Calculated properties

We ran r2SCAN+SOC on conduction electrons in iron ruthenium telluride (FeRuTe4) in P2/m, monoclinic (remark: The undoped crystal's own electrons and holes change the coefficient by 10 μV/K or more up to 10¹⁹ per cm³ at 600 K and up to 10²⁰ at 900 K, and the second set's often at heavier doping and lower temperature too. Those values, of which some even have their sign reversed, hang on the gap, and on giving electrons and holes the same relaxation time. r2SCAN usually makes a gap too narrow) and found that its max. power factor/τ (Seebeck magnitude ≥ 100 μV/K, T = 300 K) is 16 ×10¹⁰ W/(m K² s).
When electrons in Ba3SrZn2W2O12 in R3m is calculated with HSE06+SOC, the maximum power factor per unit relaxation time (PF/τ) at 300 K is 17 ×10¹⁰ W/(m K² s), the maximum power factor per unit relaxation time (PF/τ) at 600 K is 29 ×10¹⁰ W/(m K² s) and the maximum power factor per unit relaxation time (PF/τ) at 900 K is 32 ×10¹⁰ W/(m K² s).
When conduction electrons in HfZrSeS5 in Pm, monoclinic is calculated with HSE06+SOC, the maximum power factor per unit relaxation time (PF/τ) at 300 K is 13 ×10¹⁰ W/(m K² s), the maximum power factor per unit relaxation time (PF/τ) at 600 K is 37 ×10¹⁰ W/(m K² s) and the maximum power factor per unit relaxation time (PF/τ) at 900 K is 63 ×10¹⁰ W/(m K² s).
We ran r2SCAN+SOC on electrons in SiOF2 in Pnna and found that its maximum power factor per unit relaxation time (PF/τ) at 300 K is 3.2 ×10¹⁰ W/(m K² s), its maximum power factor per unit relaxation time (PF/τ) at 600 K is 9.8 ×10¹⁰ W/(m K² s) and its maximum power factor per unit relaxation time (PF/τ) at 900 K is 17 ×10¹⁰ W/(m K² s).
When hole-type charge carriers in indium sulfide (InS) in R-3m, rhombohedral is calculated with r2SCAN+SOC, the maximum power factor per unit relaxation time (PF/τ) at 300 K is 6.7 ×10¹⁰ W/(m K² s), the maximum power factor per unit relaxation time (PF/τ) at 600 K is 16 ×10¹⁰ W/(m K² s) and the maximum power factor per unit relaxation time (PF/τ) at 900 K is 26 ×10¹⁰ W/(m K² s).
When hole-type charge carriers in AgGe2BO6 in C2/c, monoclinic is calculated with HSE06+SOC (remark: The holes are so heavy that they may hop rather than move in bands, which the calculation assumes), the maximum power factor per unit relaxation time (PF/τ) at 300 K is 6.1 ×10¹⁰ W/(m K² s), the maximum power factor per unit relaxation time (PF/τ) at 600 K is 5.7 ×10¹⁰ W/(m K² s) and the maximum power factor per unit relaxation time (PF/τ) at 900 K is 5.0 ×10¹⁰ W/(m K² s).
We ran r2SCAN+SOC on conduction electrons in Zn2P2S6 in C2/m, monoclinic and found that its max. power factor/τ (Seebeck magnitude ≥ 100 μV/K, T = 300 K) is 2.8 ×10¹⁰ W/(m K² s).
We ran HSE06+SOC on conduction electrons in Ba2ZrSe2S2 in I4/mmm, tetragonal and found that its maximum power factor per unit relaxation time (PF/τ) at 300 K is 7.1 ×10¹⁰ W/(m K² s), its maximum power factor per unit relaxation time (PF/τ) at 600 K is 14 ×10¹⁰ W/(m K² s) and its maximum power factor per unit relaxation time (PF/τ) at 900 K is 20 ×10¹⁰ W/(m K² s).
We ran r2SCAN+SOC on conduction electrons in PbSb2O6-type SrSb2O6 and found that its maximum power factor per unit relaxation time (PF/τ) at 300 K is 2.7 ×10¹⁰ W/(m K² s), its maximum power factor per unit relaxation time (PF/τ) at 600 K is 7.5 ×10¹⁰ W/(m K² s) and its maximum power factor per unit relaxation time (PF/τ) at 900 K is 13 ×10¹⁰ W/(m K² s).
When conduction electrons in InSbO4 in P2_1/c, monoclinic is calculated with HSE06+SOC, the maximum power factor per unit relaxation time (PF/τ) at 300 K is 2.1 ×10¹⁰ W/(m K² s), the maximum power factor per unit relaxation time (PF/τ) at 600 K is 5.7 ×10¹⁰ W/(m K² s) and the maximum power factor per unit relaxation time (PF/τ) at 900 K is 10 ×10¹⁰ W/(m K² s).
We ran HSE06+SOC on conduction electrons in strontium zinc fluoride (SrZnF4) in I4_1/a, tetragonal and found that its maximum power factor per unit relaxation time (PF/τ) at 300 K is 3.1 ×10¹⁰ W/(m K² s), its maximum power factor per unit relaxation time (PF/τ) at 600 K is 8.6 ×10¹⁰ W/(m K² s) and its maximum power factor per unit relaxation time (PF/τ) at 900 K is 16 ×10¹⁰ W/(m K² s).
We ran r2SCAN+SOC on hole-type charge carriers in Ruddlesden–Popper Ba3Sn2O7 and found that its maximum power factor per unit relaxation time (PF/τ) at 300 K is 20 ×10¹⁰ W/(m K² s), its maximum power factor per unit relaxation time (PF/τ) at 600 K is 28 ×10¹⁰ W/(m K² s) and its maximum power factor per unit relaxation time (PF/τ) at 900 K is 34 ×10¹⁰ W/(m K² s).